Calculated properties

- orthorhombic TbIrSi$_{2}$ [Immm], -1% strain applied along the [100] axis: PBE atomic volume 17.8 Å³/atom